Simulation summary

[DFT-PBEsol] LaYSiO5 (Pc, monoclinic): VRH shear modulus G = 46.15 GPa, aggregate Young's modulus Y (VRH) = 121.3 GPa, ν_VRH = 0.314
[DFT-PBEsol] MgSc2HfO6 (R3, rhombohedral), neutral interstitial Sc (Sc(i)), 40-atom host supercell, chemical potentials taken from the elemental phases: formation energy = 2.8 eV
[PET-OMAD-S (machine-learned potential)] Pd7Cu2 (C2/m, monoclinic): incompressibility = 181 GPa
[r2SCAN+D3(BJ)-ATM] B8PAs6Sb (Cm, monoclinic), neutral As vacancy (VAs) (site 4 of 6), 32-atom host supercell, chemical potentials taken from the elemental phases (remark: doubtful: it includes the strain energy of another functional's geometry): formation energy = 6.0 eV
[DFT-r2SCAN] ZrNbTe4 (P-3m1, trigonal), neutral Zr vacancy (VZr), 24-atom host supercell, chemical potentials taken from the elemental phases (remark: doubtful: it includes the strain energy of another functional's geometry): formation energy = 4.8 eV
[r2SCAN+D3(BJ)-ATM] W3Mo (C2/m), neutral W vacancy (site 3 of 3), 32-atom cell: DOS within ~0.4 eV of EF = 0.479 states/eV per atom
[PET-MAD-S 1.6 (machine-learned potential)] Al2PSb (R-3m, rhombohedral): atomic volume = 20 Å³ per atom
[DFT-r2SCAN] MgHg2Se3 (Cm, monoclinic): calculated band gap Eg = 0.4 eV
[DFT-HSE06] (100) Pt4Cu5 surface (I4/mmm, tetragonal), 3.9 Å thick layer (remark: doubtful): DOS within ~0.2 eV of EF = 0.404 states/eV per atom
[r2SCAN+D3(BJ)] GeSSe (P21/c, monoclinic): conduction-band effective mass = 0.69 m0
[WC] WTiO4 (P21), (001) surface, 15.2 Å film: calculated band gap Eg = 0.2 eV
[MACE-MPA-0 (machine-learned potential)] RhPt2Cu5 (I4/mmm, tetragonal): atomic volume = 13 Å³ per atom
[HSE12] HgGeSe (Pmn21, orthorhombic): calculated band gap Eg = 0.0 eV
[DFT-r2SCAN] Sc4Ga2O (I4/mmm), (100) surface, 8.4 Å film: calculated band gap Eg = 0.0 eV
[DFT-HSE06] Cd7ZnSe8 (Cm, monoclinic), Br at the Se position (BrSe) (site 1 of 8), substituted fraction x = 1/16: calculated largest Eg near the Fermi energy = 1.373 eV, calculated highest occupied to lowest unoccupied eigenvalue gap = 0.000 eV
[DFT-PBEsol] Ga2AlN3 (C2221, orthorhombic): atomic volume = 11 Å³ per atom